First-principles data

formula, case, method, N↑ − N↓ in the atom's Voronoi cell [electrons], s-projected spin magnetization within the atom's PAW sphere [electrons], PAW-sphere p spin population of the atom [electrons], d contribution to the site's PAW-sphere spin magnetisation [electrons]
diamond cubic silicon, "substitutional Fe, charge 0, spin 2, about Cs symmetry, nucleus: Si with 4 Si at 2.33 to 2.36 Å, 3.9 Å from the atom with the most spin, mean of 2 alike", hybrid DFT (HSE06), 0.026, 0.002, 0.007, 0.002